formula, symmetry, system, theory, result, observed
rhombohedral GaAl6N7, "R3m, rhombohedral", -1.5% biaxial strain in the (0001) plane, PBEsol, a-axis lattice constant 3.061 Å; lattice parameter c 53.59 Å; calculated density 3.776 g/cm³; mean nearest-neighbor separation 1.883 Å; smallest first-neighbour distance of gallium 1.907 Å; d_max from Ga to its first coordination shell 1.947 Å, -
trigonal Cs4WSO6, "P3, trigonal", -, LDA, V/N 23.9 Å³/atom, -
monoclinic LiAgP2S6, "C2, monoclinic", -0.5% biaxial strain in the (010) plane, PBEsol, average electron effective mass 1.74 m0, -
spinel Ni2GeO4, -, spins alternating (001) planes, mBJ, largest atomic spin magnetic moment 1.780 μB, "Ni2GeO4 (cubic, Fd-3m): ordered moment = 2.2 μB (for Ni, 4.2 K)"